| compound | space group | case | functional | remark | binding energy to the dislocation (positive if they attract, Fermi level at mid-gap, charge 0 at the core and +2 in the bulk) [eV] | binding energy to the dislocation (positive if they attract, charge +2) [eV] | binding energy to the dislocation (positive if they attract, charge 0) [eV] |
|---|---|---|---|---|---|---|---|
| SiC | P63mc | C vacancy at the C core of the basal 90° Shockley partial, 4H polytype, Burgers vector 1/3⟨1-100⟩, line along ⟨11-20⟩, glide plane (0001), core structure: glide set, with the single-period reconstruction, one defect per 12.3 Å of line | r2SCAN | this method missed its lab check in Si; may include the metastable core's own relaxation | 4.23 | 2.13 | 4.29 |